[HfF(OH)2(H2O)4]⁺(aq), pent. bipyramidal, mult. = 1 by B3LYP-D4/C-PCM with 12 explicit outer waters → average Hf–F bond length 2.033 Å, ⟨r(Hf–O_OH)⟩ 2.071 Å, mean Hf–O(water) bond distance 2.255 Å, hydrogen-bond number N_HB (donor: solute, acceptor: outer waters) 9, number of H-bonds accepted from outer-shell waters 4